Simulation summary

[r2SCAN+rVV10] CoRuMoTi3 [P4mm, tetragonal], neutral cobalt-on-ruthenium antisite defect, supercell size: 24 atoms: DOS within ~0.4 eV of E_F = 0.759 states/eV per atom
[HSE06 hybrid DFT] SnHfS4, phosphorus on the sulfur site (next to 1 Hf and 2 Sn) in a sheet, 6.25% P doping (remark: doubtful): ionization potential (IP) = 7.1 eV
[DFT (PBEsol)] Ti2Ta5 [I4/mmm], neutral Ta vacancy (next to 13 Ta and 1 Ti), 35-atom cell: DOS within ~0.4 eV of E_F = 1.429 states/eV per atom
[HSE06 hybrid DFT] Cr3Si-type RhNb3, scandium on the niobium site, substitution level 1/24: DOS within ~0.4 eV of E_F = 0.517 states/eV per atom
[r2SCAN meta-GGA] SrIr2Zn [R-3m], neutral Zn vacancy, 32-atom cell: DOS within ~0.4 eV of E_F = 0.731 states/eV per atom
[DFT-LDA] Ta4Ba3O12 [Im-3m, cubic] (remark: doubtful: it includes the strain energy of another functional's geometry): E_form = -3.5 eV atom⁻¹
[r2SCAN meta-GGA] LuY3Si4 [Cm, monoclinic]: B_0 = 95 GPa
[DFT (PBEsol)] GaAg2Sr2 [C2/c, monoclinic]: DOS within ~0.2 eV of E_F = 0.611 states/eV per atom, Voigt–Reuss–Hill shear modulus = 16.34 GPa, VRH-averaged elastic modulus E = 43.43 GPa, Hill-averaged Poisson ratio = 0.329, polycrystalline longitudinal sound velocity = 3.275 km/s, speed of sound (shear waves, polycrystal) = 1.655 km/s